Simulation summary

| Formula | Space group | Case | Method | Electron effective mass [electron masses] | observed |
|---|---|---|---|---|---|
| tetragonal lithium aluminum disulfide | I-42d, no. 122 | - | r²SCAN, without spin-orbit coupling, over all directions | 0.43 | - |
| LiMg2AlV4O8 | C222 | - | r²SCAN+U, without spin-orbit coupling, over all directions | 0.46 | - |
| hexagonal strontia | P6_3/mmc, no. 194 | - | DFT (r2SCAN) | 0.63 | SrO (Fm-3m): electron mass = 0.77 m_e (polaron, Hall mobility) |
| In2(CN2)3 | R-3c | - | DFT (r2SCAN) | 0.79 | - |
| triclinic In4O12Sn3 | P-1, no. 2 | - | DFT (r2SCAN) | 0.21 | - |
| triclinic Al3Be2Li3S10Zn2 | P1, no. 1 | - | r²SCAN, without spin-orbit coupling, over all directions | 0.44 | - |
| monoclinic K2LaNO11Th5 | P2_1/m, no. 11 | - | r²SCAN, without spin-orbit coupling, over all directions | 0.93 | - |
| orthorhombic Mg15S16Zn | Cmm2, no. 35 | - | r²SCAN, without spin-orbit coupling, over all directions | 0.28 | - |
| triclinic Ge3Nd2O9 | P-1, no. 2 | - | r²SCAN, without spin-orbit coupling, over all directions | 0.44 | - |
| AlGeAsO6 | P42nm | - | r²SCAN+rVV10 | 0.36 | - |
| tetragonal AuCs4I3 | P4/mmm, no. 123 | - | r²SCAN+rVV10 | 0.67 | - |
| α-GaO(OH) | Pnma | - | DFT (r2SCAN) | 0.31 | - |
| CsTbMgTe3 | Cmcm | - | r²SCAN+rVV10 | 0.52 | - |
| La2ThHfO7 | Cmcm | - | r²SCAN+rVV10 | 0.89 | - |
| Ga2Si2O7 | P21/c | carriers: electrons | HSE06 with spin-orbit coupling where it matters, over all directions | 0.43 | - |
| Si3C2N6 | R-3c | - | DFT (r2SCAN) | 1.64 | - |
| triclinic FGaH2O2 | P-1, no. 2 | - | DFT (r2SCAN) | 0.43 | - |
| CuNbO3 | C2/m | - | r²SCAN+rVV10, without spin-orbit coupling, over all directions | 4.07 | - |
| n = 2 Ruddlesden–Popper phase Al2O7Pr2Sr | - | - | r²SCAN+rVV10 | 0.60 | - |
| rhombohedral Ca6HgI12 | R-3, no. 148 | - | r²SCAN, without spin-orbit coupling, over all directions | 0.90 | - |
| monoclinic Mg4O32PbSn3Te2Zn14 | C2, no. 5 | - | r²SCAN, without spin-orbit coupling, over all directions | 0.29 | - |
| Tl2GeO3 | C2/c | carriers: electrons | HSE06 with spin-orbit coupling where it matters, over all directions | 0.63 | - |
| trigonal Be3MgS4 | P3m1, no. 156 | - | DFT (r2SCAN) | 0.53 | - |
| orthorhombic strontium sulphate | Cmcm, no. 63 | - | HSE06 with spin-orbit coupling where it matters, over all directions | 0.51 | - |
| Na2BeSiSe4 | C2 | - | r²SCAN, without spin-orbit coupling, over all directions | 0.52 | - |
| xenotime-type lutetium orthoarsenate | - | - | HSE06 with spin-orbit coupling where it matters, over all directions | 0.43 | - |
| monoclinic AlLiS3Zn | P2_1, no. 4 | - | r²SCAN, without spin-orbit coupling, over all directions | 0.31 | - |
| LiNbO3-type magnesium metastannate | - | - | HSE06 with spin-orbit coupling where it matters, over all directions | 0.33 | - |
| orthorhombic AlMgSbTe | Pmn2_1, no. 31 | - | r²SCAN+rVV10, over all directions | 0.38 | - |
| hexagonal AlInO3 | P6_3/mmc, no. 194 | - | HSE06 with spin-orbit coupling where it matters, over all directions | 0.30 | - |
| orthorhombic Bi3GaO6 | Cmc2_1, no. 36 | - | r²SCAN, without spin-orbit coupling, over all directions | 0.96 | - |
| monoclinic Ga2O8SbTa | Pc, no. 7 | carriers: electrons | HSE06 with spin-orbit coupling where it matters, over all directions | 0.45 | - |